First-principles data

amorphous In-Ga-Zn oxide (In:Ga:Zn = 1:2:1), O atom (bonded to 1 In, 2 Ga and 1 Zn at 1.94 to 2.27 Å), defect-free, quenched sample 7 by r2SCAN (remark: such values missed their lab check; a learned potential made the glass) → ¹⁷O NMR quadrupolar coupling parameter C_Q 1.23 MHz, quadrupolar asymmetry 0.09
amorphous InGaZnO_x (In/Ga/Zn molar ratio 1/4/1), O atom (bonded to 1 In and 3 Ga; 2.93 Å from the defect) at an O vacancy holding one H (charge +1; as H on metal; the missing O was bonded to 1 In and 2 Ga; nearest metals Ga at 2.1 Å, In at 2.5 Å, Ga at 2.6 Å, Ga at 3.2 Å and Ga at 3.4 Å) by HSE06 on r2SCAN geometries (remark: such values missed their lab check; a learned potential made the glass) → ¹⁷O NMR quadrupolar coupling parameter C_Q 3.09 MHz
amorphous In-Ga-Zn oxide (In:Ga:Zn = 4:1:1), O atom (bonded to 2 In and 2 Ga at 1.87 to 2.26 Å), defect-free, quenched sample 5 by r2SCAN (remark: such values missed their lab check; a learned potential made the glass; the sign means little, as η is near 1) → ¹⁷O NMR quadrupolar coupling parameter C_Q -0.91 MHz, quadrupolar asymmetry 0.92
amorphous Ga-Zn oxide (Ga:Zn = 2:1), O atom (bonded to 2 Ga and 1 Zn at 1.82 to 1.98 Å), defect-free, quenched sample 4 by HSE06 on r2SCAN geometries (remark: such values missed their lab check; a learned potential made the glass) → ¹⁷O NMR quadrupolar coupling parameter C_Q 6.30 MHz